tetragonal PdPt5Cu4 (P4/mmm) | r2SCAN | colour CIELAB (L*) 85 | colour CIELAB (a*) 0.00 | colour CIELAB (b*) 8 | colour CIELAB (C*) 8
trigonal Ti2Ru4Ga3 (P-3m1) | r2SCAN | colour CIELAB (L*) 81 | colour CIELAB (a*) -1 | colour CIELAB (b*) 3 | colour CIELAB (C*) 3
cubic BaGa12Ge4 (Im-3) | r2SCAN | colour CIELAB (L*) 85 | colour CIELAB (a*) 1 | colour CIELAB (b*) -1 | colour CIELAB (C*) 1
orthorhombic Sr3Mg2In3 (Cmcm) | r2SCAN | colour CIELAB (L*) 82 | colour CIELAB (a*) 1 | colour CIELAB (b*) 12 | colour CIELAB (C*) 12
Nb3W2Mo (Cmmm) | r2SCAN | colour CIELAB (L*) 78 | colour CIELAB (a*) 2 | colour CIELAB (b*) -1 | colour CIELAB (C*) 2
tetragonal YZr2Rh (P4mm) | r2SCAN | colour CIELAB (L*) 80 | colour CIELAB (a*) 3 | colour CIELAB (b*) 5 | colour CIELAB (C*) 6
rhombohedral CuAsS (R-3m) | r2SCAN+rVV10 | colour CIELAB (L*) 53 | colour CIELAB (a*) -3 | colour CIELAB (b*) -9 | colour CIELAB (C*) 9
Ni2IrTe6 (P-31m) | r2SCAN+rVV10 | colour CIELAB (L*) 78 | colour CIELAB (a*) 1 | colour CIELAB (b*) 1 | colour CIELAB (C*) 1
rhombohedral Ba2Pd6ZnP (R-3m) | r2SCAN | colour CIELAB (L*) 76 | colour CIELAB (a*) 2 | colour CIELAB (b*) -1 | colour CIELAB (C*) 2
Ca2MgAu2Al3 (Cm) | r2SCAN | colour CIELAB (L*) 78 | colour CIELAB (a*) -2 | colour CIELAB (b*) -5 | colour CIELAB (C*) 6
LaTi2Co2 (I4/mmm) | r2SCAN | colour CIELAB (L*) 81 | colour CIELAB (a*) -2 | colour CIELAB (b*) 0.00 | colour CIELAB (C*) 2
monoclinic Pd8ZnIn2 (C2/m) | r2SCAN | colour CIELAB (L*) 81 | colour CIELAB (a*) 1 | colour CIELAB (b*) 4 | colour CIELAB (C*) 4